{"formula": "SrCu₂S₂", "sg": "I4/mmm, tetragonal", "xc": "DFT (r2SCAN)", "ΔH_f [eV atom⁻¹]": -1.08}
{"formula": "LiAu", "sg": "P2/m, monoclinic", "xc": "PET-MAD-S 1.6 (machine-learned potential)", "ΔH_f [eV atom⁻¹]": -0.48}
{"formula": "TiVGe₂Si₂", "sg": "F222, orthorhombic", "xc": "DFT-LDA", "ΔH_f [eV atom⁻¹]": -0.47}
{"formula": "MoFeB", "sg": "Fmmm", "xc": "DFT (PBEsol)", "remark": "doubtful: it includes the strain energy of another functional's geometry", "ΔH_f [eV atom⁻¹]": -0.22}
{"formula": "FeSO₄", "sg": "Cmcm, orthorhombic", "xc": "DFT (PBEsol)", "ΔH_f [eV atom⁻¹]": -1.28, "expt.": "formation enthalpy -928.85 kJ/mol (298 K)"}
{"formula": "Zr₂InC MAX phase", "xc": "SevenNet-l3i5 (machine-learned potential)", "ΔH_f [eV atom⁻¹]": -0.73}
{"formula": "ordered Sb₂Se₀.₅Te₂.₅", "sg": "Cm, monoclinic", "xc": "rev-vdW-DF2", "ΔH_f [eV atom⁻¹]": -0.11}
{"formula": "Mg₂PBr", "sg": "P-6m2, hexagonal", "xc": "rev-vdW-DF2", "ΔH_f [eV atom⁻¹]": -0.34}
{"formula": "ordered In₀.₅Al₀.₅P₀.₂₅As₀.₇₅", "sg": "R3m, rhombohedral", "xc": "PET-OMat-S (machine-learned potential)", "ΔH_f [eV atom⁻¹]": -0.34}
{"formula": "ordered CaCl₀.₄Br₁.₆", "sg": "P4/n, tetragonal", "xc": "r²SCAN+rVV10", "ΔH_f [eV atom⁻¹]": -2.55}
{"formula": "ordered W₀.₂₅Mo₀.₇₅N", "sg": "P6₃mc, hexagonal", "xc": "DFT-LDA", "remark": "doubtful: it includes the strain energy of another functional's geometry", "ΔH_f [eV atom⁻¹]": -0.80}
{"formula": "Sr2NF", "sg": "R-3m", "xc": "PW91", "remark": "doubtful: it includes the strain energy of another functional's geometry", "ΔH_f [eV atom⁻¹]": -1.94}
{"formula": "wurtzite ZnS", "sg": "P6₃mc, hexagonal", "case": "starting prototype: wurtzite", "xc": "DFT-LDA", "ΔH_f [eV atom⁻¹]": -0.91, "expt.": "ZnS (phase not stated): formation enthalpy -206 kJ/mol (298 K)"}
{"formula": "MgSnSb₂", "sg": "Ima2, orthorhombic", "xc": "PET-OMat-S (machine-learned potential)", "ΔH_f [eV atom⁻¹]": -0.04}
{"formula": "RbAgCuBr₄", "sg": "P4₂/mmc, tetragonal", "xc": "DFT (PBE)", "remark": "doubtful: it includes the strain energy of another functional's geometry", "ΔH_f [eV atom⁻¹]": -0.74}
{"formula": "Y₂PN", "sg": "P4/mmm, tetragonal", "xc": "DFT (PBE)", "ΔH_f [eV atom⁻¹]": -1.37}
{"formula": "YGaAl₂N₄", "sg": "Pmmm, orthorhombic", "xc": "MACE-MPA-0 (machine-learned potential)", "ΔH_f [eV atom⁻¹]": -0.84}
{"formula": "Sr₂ZrSnO₆", "sg": "Pmna, orthorhombic", "xc": "vdW-DF2", "ΔH_f [eV atom⁻¹]": -3.09}
{"formula": "karrooite (MgTi2O5)", "sg": "Cmcm", "xc": "r²SCAN+rVV10", "remark": "doubtful: it includes the strain energy of another functional's geometry", "ΔH_f [eV atom⁻¹]": -3.36, "expt.": "formation enthalpy -2509.3 kJ/mol (298 K, solution calorimetry)"}
{"formula": "InGa2As3", "sg": "P3m1", "xc": "PW91", "remark": "doubtful: it includes the strain energy of another functional's geometry", "ΔH_f [eV atom⁻¹]": -0.30}
{"formula": "RuNbO₄", "sg": "Cmmm, orthorhombic", "xc": "rSCAN", "remark": "doubtful: it includes the strain energy of another functional's geometry", "ΔH_f [eV atom⁻¹]": -1.97}
{"formula": "Mg₂CdPb", "sg": "F-43m, cubic", "xc": "revPBE", "ΔH_f [eV atom⁻¹]": 0.03}
{"formula": "NbWSe₂Te₂", "sg": "P3m1, trigonal", "xc": "PBE+D3(BJ)", "ΔH_f [eV atom⁻¹]": -0.46}
{"formula": "AgCuO", "sg": "Cmcm, orthorhombic", "xc": "DFT (PBEsol)", "ΔH_f [eV atom⁻¹]": -0.24}